Simulation summary

With PBEsol + spin-orbit coupling + Landauer transport, we obtain for the (20-23) symmetric tilt grain boundary about the [1-210] axis in hcp Os (remark: the same calculation in r2SCAN missed its lab check) an areal resistance of 0.798 fΩ m², a 1 − T̄ (T̄ = mean electron transmission probability) of 52.0 % and an area-normalized Landauer conductance of 0.6517 ×10¹⁵ S/m².

Calculations on the Σ87 (11 -7 2)[11-2] symmetric tilt grain boundary in bcc W with r2SCAN + Landauer transport (remark: this method missed its lab check; may not be converged) yield an areal resistance of 1.29 fΩ m², a 1 − T̄ (T̄ = mean electron transmission probability) of 51.7 % and an area-normalized Landauer conductance of 0.4022 ×10¹⁵ S/m².

With LDA + Landauer transport, we obtain for the Σ33 (714)[11-2] symmetric tilt grain boundary in CsCl-type RuAl (remark: the same calculation in r2SCAN missed its lab check on pure metals' clean boundaries; its magnetic state is unsure) an areal resistance of 1.02 fΩ m², a 1 − T̄ (T̄ = mean electron transmission probability) of 57.9 % and an area-normalized Landauer conductance of 0.5692 ×10¹⁵ S/m².

Calculations on the Σ3 (112)[1-10] symmetric tilt grain boundary in rock-salt TiN with r2SCAN + Landauer transport (remark: this method missed its lab check on pure metals' clean boundaries) yield an areal resistance of 1.27 fΩ m², a 1 − T̄ (T̄ = mean electron transmission probability) of 61.9 % and an area-normalized Landauer conductance of 0.4891 ×10¹⁵ S/m².

With LAK + Landauer transport, we obtain for the MnP-type NiSi(010) / about 5 Å of melt-quenched TiN / MnP-type NiSi(010) junction (small samples, N = 3, lowest-energy one taken, film stack named from the bottom layer upward, close-packed directions parallel) (remark: the same calculation in r2SCAN missed its lab check on sharp joins of pure metals; a learned potential made the glass; the film has reacted with the leads) an areal resistance of 4.43 fΩ m², a 1 − T̄ (T̄ = mean electron transmission probability) of 71.3 % and an area-normalized Landauer conductance of 0.1612 ×10¹⁵ S/m².

Calculations on the fcc Cu(111) / Pd3Si-terminated Fe2P-type Pd2Si(0001) junction (listed from the bottom up, matched at 7:1 surface cells, strained by up to 1.7%, each crystal's close-packed rows turned from the last one's by 10°) with PBEsol + Landauer transport (remark: the same calculation in r2SCAN missed its lab check on sharp joins of pure metals; an idealized interface) yield an areal resistance of 2.02 fΩ m², a R̄ (incident from bottom Cu) of 74.5 %, a R̄ for electrons incident from the upper Pd2Si of 41.1 % and an area-normalized Landauer conductance of 0.2857 ×10¹⁵ S/m².

Calculations on the asymmetric 26.5° grain boundary (7 -12 4)/(-13 -6 2) (Σ19) in fcc Cu with LAK + Landauer transport (remark: the same calculation in r2SCAN missed its lab check; may depend on the cell's size) yield an areal resistance of 0.190 fΩ m², an average electron reflection coefficient, incident from the (7 -12 4) grain of 17.5 %, an average electron reflection coefficient, incident from the (-13 -6 2) grain of 18.1 % and an area-normalized Landauer conductance of 0.9403 ×10¹⁵ S/m².

Calculations on the bcc W(110) / 1 atomic plane of rock-salt TiN(001) / bcc W(110) junction (listed from the bottom up, matched at 15:12:15 surface cells, strained by up to 2.2%, each crystal's close-packed rows turned from the last one's by 8° then 8°) with LAK + Landauer transport (remark: the same calculation in r2SCAN missed its lab check on sharp joins of pure metals; an idealized interface; a layer is distorted or partly rebuilt; a lower structure may exist) yield an areal resistance of 2.18 fΩ m², a 1 − T̄ (T̄ = mean electron transmission probability) of 60.3 % and an area-normalized Landauer conductance of 0.2761 ×10¹⁵ S/m².

Calculations on the bcc Mo(001) / fcc Rh(001) junction (layers listed bottom to top, 10:13 commensurate supercell, up to 1.4% strain, close-packed directions misaligned by 15° between successive crystals) with PBEsol + Landauer transport (remark: the same calculation in r2SCAN missed its lab check; an idealized interface) yield an areal resistance of 1.25 fΩ m², a R̄ (incident from bottom Mo) of 58.3 %, a mean electron reflection probability for incidence from the upper Rh of 76.7 % and an area-normalized Landauer conductance of 0.5400 ×10¹⁵ S/m².

Calculations on the MnP-type NiSi(010) / CsCl-type IrAl(110) junction (layers listed bottom to top, 4:9 commensurate supercell, up to 1.9% strain, close-packed directions misaligned by 9° between successive crystals) with r2SCAN + Landauer transport (remark: this method missed its lab check on sharp joins of pure metals; an idealized interface) yield an areal resistance of 4.39 fΩ m², a mean probability of reflection for electrons arriving from the underlying NiSi of 74.2 %, a R̄ for electrons incident from the upper IrAl of 51.4 % and an area-normalized Landauer conductance of 0.1429 ×10¹⁵ S/m².

Calculations on the CoSi/O/CoSi stack ((001)-oriented B20 leads, 2.6 O atoms/nm²) (lower layer first, close-packed rows parallel) with LDA + Landauer transport (remark: the same calculation in r2SCAN missed its lab check on sharp joins of pure metals; an idealized interface; may not be converged; sensitive to the cell, as the crystal has few channels; its magnetic state is unsure) yield an areal resistance of 21.3 fΩ m², a 1 − T̄ (T̄ = mean electron transmission probability) of 62.4 % and an area-normalized Landauer conductance of 0.02934 ×10¹⁵ S/m².

Calculations on the asymmetric 61° grain boundary (2 4 -3)/(-1 -5 3) in C54 TiSi2 (with a the shortest axis and c the longest) with r2SCAN + Landauer transport (remark: this method missed its lab check on pure metals' clean boundaries) yield an areal resistance of 2.13 fΩ m², an average electron reflection coefficient, incident from the (2 4 -3) grain of 57.4 %, an average electron reflection coefficient, incident from the (-1 -5 3) grain of 56.8 % and an area-normalized Landauer conductance of 0.2687 ×10¹⁵ S/m².

Calculations on the (11-26) twin boundary of TaN with the WC structure with LAK + Landauer transport (remark: the same calculation in r2SCAN missed its lab check on pure metals' clean boundaries; sensitive to the cell, as the crystal has few channels) yield an areal resistance of 294 fΩ m², a 1 − T̄ (T̄ = mean electron transmission probability) of 85.0 % and an area-normalized Landauer conductance of 0.002891 ×10¹⁵ S/m².

Calculations on the Σ7 (111) twist grain boundary in fcc Ag with PBEsol + Landauer transport (remark: the same calculation in r2SCAN missed its lab check) yield an areal resistance of 0.0993 fΩ m², a 1 − T̄ (T̄ = mean electron transmission probability) of 7.88 % and an area-normalized Landauer conductance of 0.7936 ×10¹⁵ S/m².

With PBEsol + Landauer transport, we obtain for the Σ13 (431)[-111] symmetric tilt grain boundary in fluorite NiSi2 (remark: the same calculation in r2SCAN missed its lab check on pure metals' clean boundaries) an areal resistance of 3.23 fΩ m², a 1 − T̄ (T̄ = mean electron transmission probability) of 65.5 % and an area-normalized Landauer conductance of 0.2028 ×10¹⁵ S/m².

With PBEsol + spin-orbit coupling + Landauer transport, we obtain for the Σ9 (110) twist grain boundary in fcc Ir (remark: the same calculation in r2SCAN missed its lab check) an areal resistance of 0.591 fΩ m², a 1 − T̄ (T̄ = mean electron transmission probability) of 53.2 % and an area-normalized Landauer conductance of 0.9001 ×10¹⁵ S/m².